Relaxed structures from a DFT study of W on Al's site in InAl3As4 (P-43m)

They can include metastable forms and reference structures, such as a clean host or a free molecule. Learned potentials proposed many of the starting structures, and made any amorphous part.

A periodic cell (Al35As48In12W, charge +2, atomic moments summing to 0.9 μB), relaxed in r2SCAN:
96
Lattice="5.7807 11.5614 5.7807 5.7807 5.7807 -11.5614 -5.7807 11.5614 -5.7807" pbc="T T T"
As 1.524 18.883 -15.795
Al 2.927 17.308 -14.406
As 4.256 13.058 -13.058
As 1.502 15.824 -13.067
Al 2.893 14.453 -11.541
In 0.045 17.335 -11.538
Al 2.928 20.2 -11.523
As 1.499 13.07 -10.052
As 4.279 15.847 -10.058
As -1.518 15.852 -10.073
As 4.29 21.627 -10.061
As 4.273 10.02 -10.01
As 7.293 13.09 -10.044
As 1.51 18.86 -10.037
W 5.782 8.666 -8.669
Al -2.893 11.569 -8.675
Al 0.005 14.478 -8.671
Al 5.786 14.477 -8.669
Al 2.9 17.339 -8.66
Al 0.007 20.241 -8.65
Al 5.784 20.227 -8.672
Al 2.893 23.103 -8.669
Al 5.781 25.995 -8.671
Al 2.855 11.598 -8.624
As 4.257 7.318 -7.324
As 7.291 10.023 -7.326
As 1.485 10.062 -7.281
As -1.511 13.082 -7.296
As 4.27 13.095 -7.297
As 1.505 15.847 -7.279
As 7.289 15.849 -7.283
As 4.268 18.863 -7.29
As 1.505 21.624 -7.275
As 7.276 21.628 -7.279
As 4.263 24.631 -7.297
Al -2.889 8.672 -5.766
In -0.001 11.594 -5.768
In 5.731 11.597 -5.763
Al 8.669 14.449 -5.798
Al -2.858 14.505 -5.814
Al 2.89 14.471 -5.768
In 5.769 17.349 -5.795
In 11.509 17.339 -5.803
In 0.014 17.378 -5.786
Al 2.889 20.237 -5.775
Al 8.634 20.198 -5.814
In 5.766 23.132 -5.779
Al 2.859 8.717 -5.746
As 1.497 7.283 -4.285
As -1.493 10.058 -4.274
As 4.283 10.055 -4.265
As 1.518 13.077 -4.268
As 7.308 13.054 -4.287
As -1.484 15.846 -4.282
As 4.282 15.849 -4.276
As 10.06 15.824 -4.276
As 1.513 18.864 -4.258
As 7.274 18.855 -4.272
As 4.269 21.627 -4.274
Al 2.891 5.797 -2.895
Al 0.011 8.672 -2.879
Al 2.893 11.57 -2.881
Al 5.775 14.443 -2.908
Al 0.02 14.463 -2.887
Al 2.89 17.341 -2.888
Al 8.635 17.303 -2.935
Al -2.851 17.376 -2.932
Al 0.003 20.249 -2.885
Al 5.762 20.239 -2.892
As 1.498 4.277 -1.521
As 4.266 7.298 -1.511
As 1.507 10.064 -1.504
As -1.493 13.078 -1.51
As 4.276 13.076 -1.511
As 1.512 15.842 -1.5
As 7.275 15.835 -1.512
As -1.499 18.852 -1.507
As 4.26 18.863 -1.511
As 1.517 21.64 -1.481
In 0.051 5.819 -0.02
Al 2.9 8.688 -0.003
In 0.012 11.569 0.009
In 5.781 11.575 -0.002
Al 8.665 14.45 -0.013
Al 2.894 14.452 -0.002
In 0.013 17.349 -0.003
In 5.765 17.35 -0.018
As 4.284 10.063 1.503
As 1.515 13.075 1.509
As 7.293 13.076 1.503
As 4.277 15.843 1.495
As 1.515 18.848 1.515
Al 2.888 11.554 2.879
Al 5.78 14.457 2.865
Al 2.888 17.324 2.887
As 4.269 13.086 4.253

A periodic cell (Al17As24In6W, charge +3), relaxed in HSE06:
48
Lattice="-5.7807 -5.7807 5.7807 -5.7807 5.7807 5.7807 -5.7807 0 -11.5614" pbc="T T T"
As -7.246 1.555 -7.324
Al -8.63 -2.812 -5.835
In -11.508 0.038 -5.824
In -5.678 -0.036 -5.739
Al -8.711 2.969 -5.728
As -7.278 -1.499 -4.284
As -10.054 1.509 -4.279
As -10.108 -4.22 -4.23
As -13.054 -1.533 -4.233
W -11.565 -2.87 -2.884
Al -2.891 -0.019 -2.89
Al -8.613 0.054 -2.945
Al -11.561 2.896 -2.893
Al -5.782 2.883 -2.861
As -7.266 -4.263 -1.519
As -10.071 -1.531 -1.542
As -4.266 -1.513 -1.509
As -13.073 1.515 -1.505
As -7.277 1.493 -1.489
As -10.049 4.246 -1.508
Al -8.615 -2.95 0.043
In -11.619 0.041 0.041
In -5.766 -0.02 -0.011
In -0.104 -0.037 -0.049
Al -8.652 2.875 0.01
As -10.051 -4.257 1.526
As -13.062 -1.5 1.528
As -7.281 -1.496 1.494
As -10.029 1.481 1.496
As -4.298 1.515 1.521
As -7.294 4.273 1.507
Al -2.927 -0.037 2.812
Al -5.785 -2.895 2.861
Al -8.673 -0.033 2.891
Al -11.528 2.884 2.875
Al -5.82 2.882 2.903
Al -14.415 -0.035 2.97
As -7.295 -4.254 4.256
As -10.063 -1.501 4.283
As -4.283 -1.504 4.257
As -7.316 1.479 4.287
As -4.291 4.279 4.283
Al -8.732 -2.95 5.739
In -11.575 -0.018 5.785
Al -8.692 2.873 5.774
As -10.07 1.493 7.273
As -7.293 4.248 7.287
Al -8.733 0.052 8.726

A periodic cell (Al17As24In6W, charge +2, net moment 1 μB), relaxed in HSE06 with forces of up to 0.12 eV/Å left:
48
Lattice="-5.7807 -5.7807 5.7807 -5.7807 5.7807 5.7807 -5.7807 0 -11.5614" pbc="T T T"
As -7.301 1.545 -7.332
As -10.066 4.285 -7.273
Al -8.646 -2.842 -5.823
In -11.525 -0.001 -5.796
In -5.706 -0.008 -5.778
Al -8.693 2.941 -5.746
As -7.278 -1.491 -4.3
As -10.06 1.51 -4.287
As -10.046 -4.229 -4.229
As -13.097 -1.543 -4.226
W -11.56 -2.881 -2.887
Al -8.629 0.046 -2.943
Al -2.888 -0.022 -2.894
Al -11.558 2.894 -2.897
Al -5.772 2.881 -2.874
Al -14.492 0.043 -2.846
As -10.022 -1.54 -1.558
As -7.261 -4.274 -1.519
As -4.266 -1.524 -1.516
As -13.061 1.516 -1.507
As -7.275 1.494 -1.506
As -10.045 4.253 -1.512
Al -8.629 -2.943 0.023
In -11.598 0.002 0.004
In -5.77 -0.022 -0.017
In -0.067 -0.01 -0.017
Al -8.655 2.872 -0.001
As -10.047 -4.27 1.517
As -13.057 -1.509 1.52
As -7.284 -1.508 1.49
As -10.034 1.47 1.483
As -4.294 1.506 1.51
As -7.289 4.259 1.507
Al -2.917 -0.027 2.835
Al -5.788 -2.898 2.866
Al -14.423 -0.024 2.938
Al -8.669 -0.031 2.886
Al -11.538 2.88 2.861
Al -5.804 2.876 2.908
As -7.292 -4.269 4.257
As -10.054 -1.509 4.277
As -4.281 -1.512 4.257
As -7.307 1.471 4.293
Al -8.711 -2.94 5.75
In -11.565 -0.021 5.785
Al -8.683 2.872 5.779
As -10.066 1.494 7.282
As -7.29 4.256 7.284

A periodic cell (Al17As24In6W, charge +1, net moment 2 μB), relaxed in HSE06:
48
Lattice="-5.7807 -5.7807 5.7807 -5.7807 5.7807 5.7807 -5.7807 0 -11.5614" pbc="T T T"
As -7.305 1.511 -7.289
Al -8.653 -2.857 -5.8
In -11.55 0.006 -5.788
In -5.743 -0.005 -5.781
Al -8.693 2.922 -5.757
As -10.047 -4.264 -4.266
As -7.276 -1.497 -4.283
As -10.063 1.51 -4.278
W -11.566 -2.885 -2.884
Al -14.481 0.029 -2.859
Al -8.644 0.031 -2.923
Al -2.891 -0.008 -2.891
Al -11.565 2.894 -2.891
Al -5.778 2.888 -2.888
As -7.269 -4.276 -1.506
As -10.033 -1.511 -1.518
As -4.27 -1.512 -1.507
As -13.067 1.514 -1.502
As -7.281 1.505 -1.507
As -10.051 4.264 -1.509
Al -8.644 -2.921 0.018
In -11.576 0.006 0.003
In -5.783 -0.014 -0.009
In -0.037 -0.003 -0.004
Al -8.666 2.882 0
As -10.051 -4.273 1.511
As -13.063 -1.501 1.51
As -7.289 -1.506 1.505
As -10.05 1.495 1.498
As -4.295 1.503 1.506
As -7.29 4.27 1.505
Al -5.789 -2.893 2.886
Al -14.433 -0.011 2.921
Al -8.672 -0.009 2.889
Al -2.914 -0.014 2.86
Al -11.549 2.888 2.883
Al -5.796 2.887 2.896
As -7.295 -4.271 4.271
As -10.054 -1.508 4.273
As -4.284 -1.505 4.274
As -7.297 1.496 4.282
As -4.288 4.281 4.283
Al -8.701 -2.92 5.765
In -11.558 -0.014 5.785
Al -8.679 2.882 5.784
As -7.309 -1.51 7.3
As -10.065 1.504 7.288
As -7.293 4.268 7.288

A periodic cell (Al17As24In6W, net moment 3 μB), relaxed in HSE06:
48
Lattice="-5.7807 -5.7807 5.7807 -5.7807 5.7807 5.7807 -5.7807 0 -11.5614" pbc="T T T"
As -7.298 -1.49 -10.036
As -10.072 -1.526 -7.252
As -7.389 1.521 -7.292
Al -8.614 -2.883 -5.792
In -5.771 0.041 -5.834
Al -8.733 2.898 -5.765
In -11.57 -5.737 -5.731
In -11.587 -0.044 -5.734
As -9.961 -4.255 -4.261
As -7.243 -1.485 -4.299
As -10.077 1.491 -4.262
W -11.568 -2.905 -2.887
Al -8.623 0.019 -2.917
Al -2.893 -0.001 -2.891
Al -11.565 2.891 -2.891
As -7.248 -4.278 -1.514
As -9.96 -1.53 -1.542
As -4.271 -1.508 -1.504
As -13.05 1.493 -1.517
As -7.273 1.525 -1.518
As -10.046 4.287 -1.527
In -11.535 -0.045 -0.052
Al -8.62 -2.907 0.005
In -5.796 -0.008 -0.011
Al -8.674 2.897 -0.012
As -10.041 -4.273 1.488
As -13.053 -1.523 1.472
As -7.283 -1.503 1.521
As -10.054 1.488 1.476
As -4.316 1.501 1.513
As -7.29 4.276 1.504
Al -11.55 -2.89 2.866
Al -5.798 -2.891 2.915
Al -14.393 -0.015 2.887
Al -8.672 0.008 2.89
Al -2.952 -0.016 2.896
Al -11.537 2.89 2.87
Al -5.808 2.888 2.91
As -7.307 -4.274 4.293
As -10.059 -1.506 4.258
As -7.292 1.489 4.305
As -4.322 4.294 4.299
Al -8.723 -2.905 5.778
In -11.546 -0.008 5.786
Al -8.671 2.896 5.796
As -7.384 -1.524 7.32
As -10.075 1.524 7.299
Al -8.722 0.02 8.698

A periodic cell (Al17As24In6W, charge -1), relaxed in HSE06:
48
Lattice="-5.7807 -5.7807 5.7807 -5.7807 5.7807 5.7807 -5.7807 0 -11.5614" pbc="T T T"
As -7.279 -1.508 -10.038
Al -8.674 -0.015 -8.638
As -10.055 -1.519 -7.259
As -7.294 1.514 -7.285
As -10.052 4.263 -7.283
Al -8.646 -2.908 -5.773
In -5.795 -0.003 -5.789
Al -8.68 2.87 -5.764
In -11.579 -0.026 -5.749
As -10.034 -4.265 -4.252
As -7.272 -1.514 -4.256
As -10.059 1.494 -4.257
As -13.067 -1.539 -4.237
W -11.553 -2.909 -2.878
Al -14.448 -0.001 -2.889
Al -8.659 0.001 -2.873
Al -2.881 -0.003 -2.879
Al -11.555 2.879 -2.88
As -7.271 -4.297 -1.484
As -10.037 -1.54 -1.521
As -4.266 -1.514 -1.49
As -13.052 1.495 -1.502
As -7.269 1.516 -1.505
As -10.046 4.27 -1.502
Al -8.655 -2.892 0.011
In -17.308 -0.002 0.027
In -11.526 -0.025 -0.015
In -5.787 -0.012 0.007
Al -8.671 2.885 0.005
As -10.039 -4.293 1.502
As -13.051 -1.517 1.5
As -7.281 -1.518 1.531
As -10.055 1.505 1.52
As -4.274 1.483 1.509
As -7.278 4.267 1.511
Al -11.544 -2.899 2.875
Al -5.783 -2.898 2.925
Al -14.433 -0.014 2.881
Al -8.662 0.002 2.9
Al -11.559 2.881 2.91
Al -5.768 2.88 2.892
As -7.288 -4.291 4.3
As -10.043 -1.521 4.268
As -7.273 1.506 4.283
Al -8.67 -2.891 5.794
In -11.536 -0.014 5.791
Al -8.655 2.887 5.8
As -10.057 1.516 7.306

A periodic cell (Al17As24In6W, charge -2, net moment 1 μB), relaxed in HSE06:
48
Lattice="-5.7807 -5.7807 5.7807 -5.7807 5.7807 5.7807 -5.7807 0 -11.5614" pbc="T T T"
As -7.291 -1.492 -10.032
Al -8.698 -0.007 -8.624
As -7.334 1.526 -7.286
As -10.059 -1.529 -7.246
Al -8.63 -2.911 -5.765
In -5.813 0.011 -5.811
Al -8.706 2.87 -5.784
In -11.518 -5.763 -5.736
In -11.593 -0.053 -5.719
As -10.006 -4.245 -4.254
As -7.262 -1.512 -4.255
As -10.063 1.49 -4.253
As -13.077 -1.565 -4.215
W -11.564 -2.946 -2.88
Al -8.67 -0.017 -2.871
Al -2.89 0.011 -2.884
Al -11.562 2.874 -2.886
As -10.037 -1.571 -1.557
As -7.266 -4.291 -1.495
As -4.272 -1.499 -1.487
As -13.054 1.489 -1.514
As -7.286 1.53 -1.515
As -10.048 4.284 -1.517
In -11.516 -0.055 -0.053
Al -8.654 -2.878 -0.008
In -5.805 0.004 0.003
Al -8.682 2.902 -0.001
As -10.042 -4.283 1.487
As -13.059 -1.525 1.476
As -7.291 -1.507 1.535
As -10.069 1.509 1.503
As -4.293 1.489 1.51
As -7.283 4.285 1.503
Al -11.552 -2.891 2.864
Al -5.792 -2.892 2.93
Al -14.423 -0.007 2.857
Al -8.669 0.029 2.897
Al -11.551 2.887 2.906
Al -5.787 2.885 2.89
As -7.299 -4.286 4.306
As -10.046 -1.512 4.257
As -7.269 1.506 4.293
As -4.296 4.268 4.269
Al -8.681 -2.879 5.805
In -11.53 0.003 5.786
Al -8.655 2.899 5.8
As -10.057 1.529 7.31
Al -8.666 -0.016 8.663

A periodic cell (Al17As24In6W, charge -3), relaxed in HSE06:
48
Lattice="-5.7807 -5.7807 5.7807 -5.7807 5.7807 5.7807 -5.7807 0 -11.5614" pbc="T T T"
As -7.292 -1.49 -10.021
Al -8.704 -0.006 -8.615
As -7.344 1.52 -7.281
As -10.049 -1.539 -7.229
In -5.809 0.007 -5.813
Al -8.715 2.867 -5.796
In -11.511 -5.76 -5.721
Al -8.619 -2.914 -5.747
In -11.598 -0.077 -5.693
As -9.99 -4.244 -4.242
As -13.07 -1.602 -4.182
As -7.248 -1.514 -4.246
As -10.055 1.479 -4.249
W -11.555 -2.978 -2.862
Al -14.439 -0.028 -2.901
Al -8.665 -0.028 -2.865
Al -2.882 0.014 -2.883
Al -11.561 2.861 -2.882
As -10.022 -1.595 -1.57
As -7.248 -4.292 -1.496
As -4.265 -1.496 -1.484
As -13.055 1.476 -1.508
As -7.287 1.536 -1.51
As -10.039 4.285 -1.521
In -11.504 -0.077 -0.066
Al -8.636 -2.882 -0.011
In -5.801 0.012 0.003
Al -8.681 2.908 0.006
As -10.037 -4.282 1.486
As -13.063 -1.535 1.467
As -7.283 -1.502 1.539
As -10.073 1.507 1.499
As -4.297 1.491 1.519
As -7.273 4.29 1.501
Al -11.547 -2.888 2.868
Al -5.784 -2.896 2.933
Al -14.406 -0.008 2.857
Al -8.66 0.05 2.896
Al -11.537 2.886 2.909
Al -5.789 2.882 2.894
As -7.296 -4.285 4.315
As -10.035 -1.505 4.254
As -7.249 1.503 4.299
As -4.303 4.27 4.268
Al -8.681 -2.88 5.817
In -11.516 0.008 5.788
Al -8.641 2.9 5.796
As -10.042 1.534 7.309

A periodic cell (Al17As24In6W, charge -3, net moment 4 μB), relaxed in HSE06:
48
Lattice="-5.7807 -5.7807 5.7807 -5.7807 5.7807 5.7807 -5.7807 0 -11.5614" pbc="T T T"
As -7.288 -1.497 -10.03
Al -8.694 -0.028 -8.613
As -10.072 -1.558 -7.244
As -7.385 1.465 -7.234
Al -8.625 -2.918 -5.767
In -5.802 0.008 -5.817
Al -8.703 2.864 -5.777
In -11.517 -5.759 -5.72
In -11.582 -0.063 -5.714
As -9.943 -4.3 -4.293
As -7.26 -1.514 -4.252
As -10.068 1.485 -4.248
W -11.564 -2.954 -2.871
Al -14.444 -0.005 -2.893
Al -8.657 -0.009 -2.868
Al -2.884 0.008 -2.884
Al -11.559 2.87 -2.882
As -7.273 -4.295 -1.491
As -9.959 -1.519 -1.495
As -4.271 -1.498 -1.482
As -13.036 1.481 -1.508
As -7.263 1.537 -1.514
As -10.042 4.278 -1.516
Al -8.637 -2.877 0.016
In -11.517 -0.075 -0.047
In -5.796 0.017 0.012
Al -8.669 2.898 0.005
As -10.037 -4.291 1.489
As -13.041 -1.554 1.482
As -10.073 1.512 1.5
As -4.271 1.484 1.516
As -7.268 4.286 1.502
As -7.276 -1.494 1.555
Al -11.528 -2.894 2.871
Al -5.803 -2.905 2.933
Al -14.412 -0.03 2.855
Al -8.664 0.057 2.899
Al -11.552 2.881 2.917
Al -5.774 2.875 2.889
As -10.045 -1.499 4.246
As -7.294 -4.297 4.313
As -7.254 1.509 4.3
As -4.289 4.27 4.274
Al -8.683 -2.886 5.788
In -11.524 0.016 5.782
Al -8.655 2.886 5.8
As -7.361 -1.514 7.288
As -10.066 1.534 7.319

A periodic cell (Al17As24In6W, charge -1, net moment 2 μB), relaxed in HSE06:
48
Lattice="-5.7807 -5.7807 5.7807 -5.7807 5.7807 5.7807 -5.7807 0 -11.5614" pbc="T T T"
As -7.295 -1.49 -10.039
As -7.357 1.527 -7.297
As -10.069 -1.524 -7.25
Al -8.631 -2.9 -5.778
In -5.808 0.021 -5.825
Al -8.716 2.881 -5.781
In -11.533 -5.755 -5.738
In -11.601 -0.04 -5.736
As -9.992 -4.249 -4.257
As -7.258 -1.506 -4.275
As -10.07 1.492 -4.262
W -11.566 -2.906 -2.888
Al -8.646 0.002 -2.896
Al -2.892 0.011 -2.89
Al -11.566 2.884 -2.891
As -7.263 -4.285 -1.504
As -9.992 -1.543 -1.541
As -4.274 -1.497 -1.499
As -13.056 1.492 -1.516
As -7.283 1.534 -1.521
As -10.05 4.286 -1.524
Al -8.644 -2.896 0
In -11.52 -0.042 -0.049
In -5.805 0.003 -0.01
Al -8.681 2.904 -0.008
As -10.052 -4.282 1.483
As -13.057 -1.521 1.469
As -7.289 -1.502 1.523
As -10.064 1.508 1.493
As -4.303 1.495 1.505
As -7.289 4.287 1.5
Al -11.554 -2.886 2.86
Al -5.794 -2.887 2.92
Al -14.412 -0.008 2.867
Al -8.672 0.022 2.889
Al -2.934 -0.008 2.915
Al -11.549 2.891 2.892
Al -5.797 2.89 2.889
As -7.296 -4.282 4.298
As -10.053 -1.505 4.256
As -7.282 1.507 4.288
As -4.306 4.274 4.274
Al -8.7 -2.896 5.784
In -11.537 0.001 5.784
Al -8.664 2.903 5.792
As -7.35 -1.539 7.319
As -10.066 1.532 7.3
Al -8.699 0.003 8.675

A periodic cell (Al17As24In6W, charge -1, net moment 4 μB), relaxed in HSE06:
48
Lattice="-5.7807 -5.7807 5.7807 -5.7807 5.7807 5.7807 -5.7807 0 -11.5614" pbc="T T T"
As -7.285 -1.47 -10.039
Al -8.691 0.031 -8.648
As -10.04 -1.513 -7.272
As -7.375 1.544 -7.229
In -11.542 -5.737 -5.752
Al -8.608 -2.909 -5.821
In -5.8 0.041 -5.811
Al -8.738 2.872 -5.738
As -9.974 -4.23 -4.325
As -7.259 -1.511 -4.291
As -10.093 1.462 -4.243
W -11.568 -2.886 -2.888
Al -8.662 -0.034 -2.882
Al -2.893 -0.007 -2.89
Al -11.565 2.884 -2.891
As -7.268 -4.272 -1.49
As -4.278 -1.502 -1.49
As -13.032 1.464 -1.536
As -7.289 1.514 -1.522
As -10.06 4.306 -1.524
As -9.954 -1.557 -1.449
In -11.532 -0.061 -0.033
In -5.803 0.002 -0.001
Al -8.682 2.906 -0.02
Al -8.616 -2.892 0.057
As -10.05 -4.285 1.505
As -13.085 -1.508 1.49
As -10.065 1.509 1.482
As -4.297 1.509 1.492
As -7.285 4.282 1.491
As -7.257 -1.493 1.559
Al -11.576 -2.888 2.853
Al -5.772 -2.889 2.927
Al -14.437 0.032 2.869
Al -8.673 0.03 2.891
Al -11.553 2.89 2.89
Al -5.794 2.891 2.892
As -10.086 -1.496 4.221
As -7.296 -4.286 4.277
As -7.281 1.508 4.3
As -4.304 4.27 4.29
Al -8.728 -2.893 5.727
In -5.808 -0.061 5.808
In -11.54 0.001 5.777
Al -8.662 2.905 5.804
As -7.388 -1.552 7.225
As -10.059 1.513 7.303
Al -8.682 -0.032 8.661

A periodic cell (Al17As24In6W, charge -2, net moment 3 μB), relaxed in HSE06:
48
Lattice="-5.7807 -5.7807 5.7807 -5.7807 5.7807 5.7807 -5.7807 0 -11.5614" pbc="T T T"
As -7.266 -1.487 -10.03
Al -8.666 0.021 -8.637
As -10.02 -1.526 -7.263
As -7.335 1.545 -7.248
Al -8.615 -2.935 -5.789
In -5.822 0.017 -5.795
In -11.587 -0.077 -5.747
Al -8.709 2.852 -5.749
As -10 -4.212 -4.27
As -7.27 -1.534 -4.255
As -10.075 1.457 -4.244
W -11.569 -2.892 -2.879
Al -14.431 -0.045 -2.901
Al -8.675 -0.049 -2.861
Al -2.883 -0.002 -2.878
Al -11.556 2.859 -2.879
As -7.269 -4.282 -1.472
As -9.978 -1.603 -1.477
As -4.271 -1.501 -1.481
As -13.028 1.452 -1.512
As -7.295 1.519 -1.512
As -10.056 4.292 -1.514
In -11.495 -0.08 -0.022
In -17.269 0.024 0.041
In -5.801 0.005 0.006
Al -8.684 2.907 -0.002
Al -8.633 -2.896 0.06
As -10.056 -4.296 1.517
As -13.081 -1.517 1.497
As -10.06 1.518 1.512
As -4.279 1.498 1.498
As -7.277 4.282 1.504
As -7.258 -1.498 1.566
Al -11.574 -2.887 2.866
Al -5.757 -2.889 2.935
Al -14.44 0.027 2.872
Al -8.663 0.033 2.903
Al -11.555 2.883 2.915
Al -5.777 2.885 2.89
As -10.068 -1.503 4.236
As -7.269 -4.3 4.289
As -7.266 1.514 4.296
As -4.275 4.248 4.275
Al -8.694 -2.904 5.741
In -11.524 0.003 5.791
Al -8.643 2.907 5.808
As -7.349 -1.585 7.255
As -10.035 1.517 7.313

A periodic cell (Al17As24In6W, charge -2, net moment 5 μB), relaxed in HSE06:
48
Lattice="-5.7807 -5.7807 5.7807 -5.7807 5.7807 5.7807 -5.7807 0 -11.5614" pbc="T T T"
As -7.275 -1.501 -10.038
Al -8.682 -0.023 -8.624
As -7.355 1.465 -7.253
As -10.059 -1.55 -7.248
Al -8.641 -2.936 -5.758
In -5.814 0.003 -5.801
Al -8.686 2.845 -5.781
In -11.574 -0.05 -5.736
As -9.974 -4.311 -4.282
As -10.064 1.483 -4.253
As -7.273 -1.522 -4.245
W -11.561 -2.895 -2.878
Al -5.783 -2.899 -2.863
Al -8.663 -0.007 -2.858
Al -2.884 -0.006 -2.879
Al -11.554 2.867 -2.88
As -7.283 -4.294 -1.486
As -9.96 -1.5 -1.464
As -4.273 -1.503 -1.483
As -13.04 1.485 -1.506
As -7.26 1.531 -1.506
As -10.048 4.277 -1.502
Al -8.648 -2.878 0.029
In -11.527 -0.052 -0.03
In -17.288 0.005 0.039
In -5.79 0.004 0.015
Al -8.674 2.893 0.005
As -10.046 -4.304 1.498
As -13.045 -1.548 1.488
As -10.072 1.514 1.514
As -4.264 1.486 1.509
As -7.271 4.281 1.503
As -7.27 -1.497 1.555
Al -11.539 -2.893 2.868
Al -5.787 -2.895 2.934
Al -14.426 -0.024 2.863
Al -8.663 0.039 2.901
Al -5.767 2.882 2.885
As -10.052 -1.499 4.249
As -7.281 -4.304 4.304
As -7.257 1.516 4.289
As -4.273 4.258 4.266
Al -8.675 -2.88 5.776
In -11.534 0.003 5.783
Al -8.652 2.894 5.801
As -7.362 -1.494 7.261
As -10.067 1.528 7.308
Al -8.661 -0.007 8.661

A periodic cell (Al17As24In6W, charge +3), relaxed in DD-RSH-CAM:
48
Lattice="-5.7807 -5.7807 5.7807 -5.7807 5.7807 5.7807 -5.7807 0 -11.5614" pbc="T T T"
As -7.25 1.557 -7.327
Al -8.631 -2.813 -5.836
In -11.511 0.035 -5.82
In -5.683 -0.034 -5.742
Al -8.71 2.968 -5.728
As -7.28 -1.5 -4.283
As -10.053 1.509 -4.278
As -10.104 -4.216 -4.226
As -13.061 -1.536 -4.231
W -11.566 -2.868 -2.884
Al -2.89 -0.019 -2.89
Al -8.613 0.054 -2.944
Al -11.561 2.896 -2.893
Al -5.782 2.883 -2.862
As -7.268 -4.261 -1.522
As -10.066 -1.534 -1.545
As -4.265 -1.514 -1.509
As -13.072 1.515 -1.505
As -7.277 1.493 -1.489
As -10.049 4.245 -1.507
Al -8.616 -2.949 0.043
In -11.616 0.039 0.037
In -5.764 -0.019 -0.01
In -0.099 -0.034 -0.046
Al -8.652 2.875 0.01
As -10.051 -4.257 1.526
As -13.061 -1.5 1.528
As -7.281 -1.496 1.495
As -10.027 1.48 1.496
As -4.295 1.517 1.523
As -7.295 4.272 1.507
Al -2.927 -0.039 2.813
Al -5.784 -2.895 2.861
Al -8.673 -0.034 2.891
Al -11.527 2.884 2.874
Al -5.821 2.882 2.904
Al -14.416 -0.037 2.969
As -7.294 -4.254 4.256
As -10.063 -1.501 4.282
As -4.284 -1.504 4.257
As -7.317 1.479 4.287
As -4.289 4.277 4.281
Al -8.732 -2.95 5.738
In -11.577 -0.017 5.783
Al -8.692 2.873 5.775
As -10.071 1.494 7.273
As -7.292 4.248 7.286
Al -8.733 0.053 8.726

A periodic cell (Al17As24In6W, charge +2, net moment 1 μB), relaxed in DD-RSH-CAM:
48
Lattice="-5.7807 -5.7807 5.7807 -5.7807 5.7807 5.7807 -5.7807 0 -11.5614" pbc="T T T"
As -7.308 1.548 -7.334
As -10.065 4.283 -7.275
Al -8.645 -2.842 -5.824
In -11.528 -0.005 -5.792
In -5.71 -0.005 -5.781
Al -8.693 2.941 -5.744
As -7.279 -1.491 -4.299
As -10.06 1.511 -4.287
As -10.039 -4.226 -4.226
As -13.105 -1.546 -4.224
W -11.561 -2.881 -2.887
Al -8.628 0.047 -2.943
Al -2.888 -0.022 -2.894
Al -11.558 2.894 -2.897
Al -5.772 2.881 -2.875
Al -14.492 0.044 -2.845
As -10.016 -1.543 -1.562
As -7.263 -4.272 -1.521
As -4.265 -1.526 -1.517
As -13.061 1.517 -1.507
As -7.274 1.495 -1.506
As -10.046 4.252 -1.512
Al -8.629 -2.942 0.024
In -11.594 -0.002 0
In -5.769 -0.022 -0.017
In -0.062 -0.007 -0.014
Al -8.656 2.872 -0.002
As -10.047 -4.27 1.518
As -13.056 -1.508 1.521
As -7.284 -1.507 1.491
As -10.033 1.47 1.483
As -4.292 1.507 1.512
As -7.29 4.258 1.508
Al -2.917 -0.029 2.835
Al -5.788 -2.898 2.867
Al -14.423 -0.026 2.939
Al -8.669 -0.031 2.886
Al -11.538 2.88 2.86
Al -5.804 2.876 2.909
As -7.292 -4.269 4.257
As -10.054 -1.509 4.276
As -4.282 -1.512 4.257
As -7.308 1.471 4.293
Al -8.711 -2.94 5.748
In -11.566 -0.021 5.784
Al -8.683 2.872 5.78
As -10.066 1.495 7.282
As -7.289 4.256 7.284

A periodic cell (Al17As24In6W, charge +1, net moment 2 μB), relaxed in DD-RSH-CAM:
48
Lattice="-5.7807 -5.7807 5.7807 -5.7807 5.7807 5.7807 -5.7807 0 -11.5614" pbc="T T T"
As -7.305 1.505 -7.281
Al -8.647 -2.856 -5.803
In -5.738 -0.009 -5.778
Al -8.699 2.922 -5.756
As -10.046 -4.272 -4.273
As -7.273 -1.495 -4.285
As -10.063 1.506 -4.275
W -11.566 -2.885 -2.887
Al -8.639 0.031 -2.921
Al -2.891 -0.007 -2.89
Al -11.564 2.897 -2.89
Al -5.776 2.887 -2.886
As -7.265 -4.279 -1.503
As -10.034 -1.505 -1.511
As -4.271 -1.513 -1.51
As -13.066 1.511 -1.504
As -7.279 1.505 -1.503
As -10.047 4.266 -1.51
Al -8.637 -2.92 0.019
In -11.577 0.012 0.008
In -5.781 -0.017 -0.013
In -0.042 -0.007 -0.006
Al -8.664 2.885 0
As -10.05 -4.272 1.508
As -13.06 -1.504 1.506
As -7.285 -1.501 1.504
As -1.515 -1.512 1.51
As -10.045 1.495 1.498
As -4.301 1.501 1.504
As -7.29 4.272 1.507
Al -5.789 -2.893 2.886
Al -14.425 -0.014 2.921
Al -8.672 -0.011 2.89
Al -2.919 -0.015 2.861
Al -11.55 2.886 2.881
Al -5.798 2.886 2.899
As -7.295 -4.271 4.273
As -10.056 -1.505 4.274
As -4.284 -1.507 4.275
As -7.3 1.495 4.284
As -4.292 4.283 4.285
Al -8.706 -2.921 5.764
In -11.559 -0.016 5.787
In -5.767 0.01 5.768
Al -8.68 2.885 5.782
As -7.311 -1.501 7.292
As -10.067 1.505 7.284
Al -8.707 0.03 8.703
